{"formula": "cubic iron dioxide", "sg": "Fd-3m, #227", "xc": "vdW-DF2", "ΔH_f [eV per atom]": -1.39}
{"formula": "rutile tungsten(IV) oxide", "xc": "PW91", "computed band gap E_g [eV]": 0.00}
{"formula": "tetragonal GaInRb2Se4", "sg": "I-42m, #121", "xc": "MACE-MPA-0 (machine-learned potential)", "remark": "without LO-TO splitting", "highest Γ-point phonon frequency [cm-1]": 230}
{"formula": "orthorhombic Hf2Si4TaZr", "sg": "Pmmm, #47", "case": "at 12 GPa", "xc": "r2SCAN meta-GGA", "unit cell dimension a [Å]": 3.735, "lattice constant b [Å]": 4.532, "lattice parameter c [Å]": 7.472, "calculated density [g/cm3]": 9.735, "average nearest-neighbor distance [Å]": 2.636}
{"formula": "hexagonal Br2InP2V", "sg": "P-6m2, #187", "xc": "PBE+D3(BJ)", "ΔH_f [eV per atom]": -0.40}
{"formula": "ScPb2SbO6", "sg": "P4/mmm", "case": "at 6 GPa", "xc": "DFT (PBE)", "volume [Å³/atom]": 13.3}
{"formula": "orthorhombic AuIn", "sg": "Cmmm, #65", "case": "at 6 GPa", "xc": "r2SCAN meta-GGA", "remark": "doubtful", "average band velocity magnitude at E_F [10⁵ m/s]": 13.87}
{"formula": "tetragonal AlAs4Ga3", "sg": "P-4m2, #115", "xc": "DFT (PBE)", "K_0 [GPa]": 63}
{"formula": "YSc4AlN6", "sg": "P4mm", "xc": "TPSS", "remark": "doubtful: the average over energy may be far from the value at the Fermi level itself, and can even change the other way", "electronic density of states near the Fermi level (within about 0.4 eV) [states/eV per atom]": 0.031}
{"formula": "Heusler FeRu2Si", "xc": "DFT (PBEsol)", "magnetization M [Bohr magnetons per atom]": 0.92}
{"formula": "caesium silver bismuth bromide double perovskite", "case": "-0.75% uniaxial strain along [111]", "xc": "DFT (PBEsol)", "static dielectric constant ε_0": 15.0}
{"formula": "rhombohedral IrMo", "sg": "R-3m, #166", "xc": "PW91", "electronic density of states near the Fermi level (within about 0.2 eV) [states/eV per atom]": 0.836, "average band velocity magnitude at E_F [10⁵ m/s]": 6.147}